Simulation summary

Pb₄Sn₂Se₅Te (P3m1), P = 4 GPa; HSE06 (remark: doubtful: the k-mesh, or the interpolation on it, may be too coarse); cell volume per atom: 27.8 Å^3/atom
ScAgSe₂ (P3̄m1), (101̄0) in-plane biaxial strain of +1.5%; HSE06; cell volume per atom: 22.3 Å^3/atom
Fe₃Co₄Si (I4/mmm); MACE-MPA-0 (machine-learned potential); cell volume per atom: 11.3 Å^3/atom
CrPd₃ (I4/mmm), P = 5 GPa; PBEsol; cell volume per atom: 13.8 Å^3/atom